Simulation summary

We ran r2SCAN on trigonal Y2CF2 (space group P-3m1) (600 K) and found that its frequency at which the normalised accumulated lattice thermal conductivity reaches 50% is 91 cm-1 and its frequency at which the normalised accumulated lattice thermal conductivity reaches 90% is 249 cm-1.

We ran r2SCAN on orthorhombic ScTeO3F (space group Pnna) (600 K) and found that its frequency at which the normalised accumulated lattice thermal conductivity reaches 50% is 67 cm-1 and its frequency at which the normalised accumulated lattice thermal conductivity reaches 90% is 363 cm-1.

We ran r2SCAN+U on ZnMnWO6 (space group P42nm) (at 300 K) and found that its frequency at which the normalised accumulated lattice thermal conductivity reaches 50% is 61 cm-1 and its frequency at which the normalised accumulated lattice thermal conductivity reaches 90% is 167 cm-1.

We ran r2SCAN on beta-silicon nitride (space group P6_3/m) (300 K) and found that its frequency at which the normalised accumulated lattice thermal conductivity reaches 50% is 172 cm-1 and its frequency at which the normalised accumulated lattice thermal conductivity reaches 90% is 380 cm-1.

We ran r2SCAN on MgRuIrO6 (space group P-31c) (at 600 K) and found that its frequency at which the normalised accumulated lattice thermal conductivity reaches 50% is 72 cm-1 and its frequency at which the normalised accumulated lattice thermal conductivity reaches 90% is 186 cm-1.

We ran r2SCAN on AgGeSbO5 (space group C2/c) (at 300 K) and found that its frequency at which the normalised accumulated lattice thermal conductivity reaches 50% is 71 cm-1 and its frequency at which the normalised accumulated lattice thermal conductivity reaches 90% is 288 cm-1.

We ran r2SCAN on rhombohedral Cr3MnMg2S8 (space group R-3m) (300 K) and found that its frequency at which the normalised accumulated lattice thermal conductivity reaches 50% is 54 cm-1 and its frequency at which the normalised accumulated lattice thermal conductivity reaches 90% is 163 cm-1.

When monoclinic PuNa5O6 (space group C2/m) (300 K) is calculated with r2SCAN, the frequency at which the normalised accumulated lattice thermal conductivity reaches 50% is 70 cm-1 and the frequency at which the normalised accumulated lattice thermal conductivity reaches 90% is 481 cm-1.

When hexagonal Cr3KSe3 (space group P6_3/m) (300 K) is calculated with r2SCAN, the frequency at which the normalised accumulated lattice thermal conductivity reaches 50% is 55 cm-1 and the frequency at which the normalised accumulated lattice thermal conductivity reaches 90% is 142 cm-1.

When rhombohedral Cs3B12H12I (space group R-3m) (300 K) is calculated with r2SCAN, the frequency at which the normalised accumulated lattice thermal conductivity reaches 50% is 39 cm-1 and the frequency at which the normalised accumulated lattice thermal conductivity reaches 90% is 85 cm-1.

We ran r2SCAN+U+rVV10 on FeOCl (space group Pmmn) (at 300 K) and found that its frequency at which the normalised accumulated lattice thermal conductivity reaches 50% is 58 cm-1 and its frequency at which the normalised accumulated lattice thermal conductivity reaches 90% is 250 cm-1.

We ran r2SCAN+U on rhombohedral CoCuO3 (space group R-3) (600 K) and found that its frequency at which the normalised accumulated lattice thermal conductivity reaches 50% is 108 cm-1 and its frequency at which the normalised accumulated lattice thermal conductivity reaches 90% is 232 cm-1.

We ran r2SCAN+rVV10 on Sr2MgBiSb (space group Cmc21) (at 600 K) and found that its frequency at which the normalised accumulated lattice thermal conductivity reaches 50% is 31 cm-1 and its frequency at which the normalised accumulated lattice thermal conductivity reaches 90% is 79 cm-1.

We ran r2SCAN on cubic aluminium fluoride (space group Im-3) (300 K) and found that its frequency at which the normalised accumulated lattice thermal conductivity reaches 50% is 175 cm-1 and its frequency at which the normalised accumulated lattice thermal conductivity reaches 90% is 427 cm-1.

We ran r2SCAN on orthorhombic SrBaSiO4 (space group P2_12_12_1) (600 K) and found that its frequency at which the normalised accumulated lattice thermal conductivity reaches 50% is 54 cm-1 and its frequency at which the normalised accumulated lattice thermal conductivity reaches 90% is 238 cm-1.

We ran r2SCAN on zircon-type dysprosium vanadate (300 K) and found that its frequency at which the normalised accumulated lattice thermal conductivity reaches 50% is 65 cm-1 and its frequency at which the normalised accumulated lattice thermal conductivity reaches 90% is 167 cm-1.